Calculated properties

4H-SiC, ($\mathrm{Ti_{Si}}$ + $\mathrm{Cl_{C}}$) complex, 4H polytype, charge 0, spin 1/2, on the quasi-cubic site of C and the quasi-cubic site of Si, about Cs symmetry
functional: r²SCAN on HSE06 geometries
remark: the ground state is unsure
net spin on all the C atoms: 0.12 electrons
net spin on all the Cl atoms: 0.03 electrons
net spin on all the Si atoms: 0.15 electrons
net spin on all the Ti atoms: 0.70 electrons

diamond (C), $\mathrm{Mo_{C}}$ defect, charge 0, spin 1, about Td symmetry
functional: PBEsol on HSE06 geometries
net spin on all the C atoms: 0.63 electrons
net spin on all the Mo atoms: 1.37 electrons

HfO2 in Pca21, C on O's site next to Y on Hf's site, charge 0, spin 1/2, on the O site with 4 Hf at a mean 2.18 Å, about C1 symmetry
functional: HSE
remark: the electron may be partly the host's own
net spin on all the C atoms: 0.66 electrons
net spin on all the Hf atoms: 0.08 electrons
net spin on all the O atoms: 0.23 electrons
net spin on all the Y atoms: 0.03 electrons

β-Ga$_{2}$O$_{3}$, ($\mathrm{Li_{Ga}}$ + $\mathrm{C_{O}}$) complex, charge +1, spin 1/2, on the Ga site with 6 O at a mean 2.00 Å and the O site with 4 Ga at a mean 2.01 Å, about Cs symmetry
functional: DD-PBE0 on HSE06 geometries
remark: this charge is never the stable one
net spin on all the C atoms: 0.60 electrons
net spin on all the Ga atoms: 0.08 electrons
net spin on all the Li atoms: 0.05 electrons
net spin on all the O atoms: 0.26 electrons